Simulation summary

With r2SCAN, we obtain for SrTe2 (I4/mcm) a shear modulus of 21 GPa and an elastic modulus of 52 GPa. With r2SCAN, we obtain for SnZr2Sc (No. 123) a shear modulus of 36 GPa and an elastic modulus of 96 GPa. Calculations on MgCa5O6 (No. 12) with r²SCAN+rVV10 yield a shear modulus of 86 GPa and an elastic modulus of 209 GPa. With r2SCAN, we obtain for CeAsS (No. 62) a shear modulus of 48 GPa and an elastic modulus of 118 GPa. With r2SCAN, we obtain for Be3Ni5 (No. 65) a shear modulus of 92 GPa and an elastic modulus of 240 GPa. Calculations on 2H-ZnSe with r²SCAN+rVV10 yield a shear modulus of 29 GPa and an elastic modulus of 77 GPa. When ZnSe (F-43m) is measured, the shear modulus is 29.1 GPa and the Young's modulus is 67 GPa (polycrystal, standard CVD). Calculations on ZnSnSbP (I212121) with r²SCAN+rVV10 yield a shear modulus of 33 GPa and an elastic modulus of 83 GPa. Calculations on ZrTaN (P4/nmm) with r2SCAN yield a shear modulus of 111 GPa and an elastic modulus of 285 GPa. With r2SCAN, we obtain for NbZrGe (No. 62) a shear modulus of 90 GPa and an elastic modulus of 227 GPa. With PBEsol, we obtain for ScVB4 (P6/mmm) a shear modulus of 247 GPa and an elastic modulus of 554 GPa. Calculations on VO2(M1) with r²SCAN+U yield a shear modulus of 100 GPa and an elastic modulus of 257 GPa. Calculations on RbLaW2O8 (C2/m) with r2SCAN yield a shear modulus of 37 GPa and an elastic modulus of 98 GPa. With r²SCAN+rVV10, we obtain for Sn2K2S3 (No. 199) a shear modulus of 4 GPa and an elastic modulus of 11 GPa. With r²SCAN+rVV10, we obtain for VTl3Se4 (No. 217) a shear modulus of 9 GPa and an elastic modulus of 24 GPa. With r2SCAN, we obtain for Fe2ScSiC (No. 63) a shear modulus of 77 GPa and an elastic modulus of 198 GPa. Calculations on VRu16Bi7O48 (No. 162) with r2SCAN yield a shear modulus of 63 GPa and an elastic modulus of 167 GPa. Calculations on Ni3BaSi2 (No. 12) with r2SCAN yield a shear modulus of 30 GPa and an elastic modulus of 79 GPa. Calculations on Nb4CoTe4 (No. 55) with r²SCAN+rVV10 yield a shear modulus of 18 GPa and an elastic modulus of 45 GPa. With r2SCAN, we obtain for Pt5Er (No. 191) a shear modulus of 80 GPa and an elastic modulus of 213 GPa. Calculations on AlGeSe3 (No. 148) with r²SCAN+D4 yield a shear modulus of 21 GPa and an elastic modulus of 53 GPa. With r2SCAN, we obtain for Ir2AlO6 (No. 150) a shear modulus of 129 GPa and an elastic modulus of 332 GPa. With r2SCAN, we obtain for Cu3Ti5 (No. 123) a shear modulus of 52 GPa and an elastic modulus of 137 GPa. With r2SCAN, we obtain for MnAl3 (I4/mmm) a shear modulus of 72 GPa and an elastic modulus of 166 GPa. Calculations on Hf2Ag3F14 (No. 2) with r2SCAN yield a shear modulus of 21 GPa and an elastic modulus of 52 GPa.